Calculated properties

Crystal  System  Method  Remark  Energy relative to the polar form [meV per 8-atom cell]
NbOI$_{2}$-structured monolayer NbOCl$_{2}$  -1% equibiaxial strain, opposite shifts of the cell's two metals, in-plane lattice fixed to the polar phase  r²SCAN  not checked against measurements  7.03
NbOI$_{2}$-type monolayer NbOClI oriented with Cl above and I below  nonpolar reference, at the polar phase's lattice  LDA  not checked against measurements; it has no polar well  -0.01
NbOI$_{2}$-structured monolayer TiOI$_{2}$  nonpolar reference, fully relaxed  PBEsol  not checked against measurements; rough, as the gap is nearly or fully closed; the gap closes away from the polar form, so it's sensitive to the k-mesh  27.66